Simulation summary

Crystal & Space group & Theory & Result \\
\hline
CaNaP & F-43m & r²SCAN & bulk modulus 40 GPa \\
CaLiB$_{9}$ & C2/m & r²SCAN & electronic permittivity by r2SCAN 7.43 \\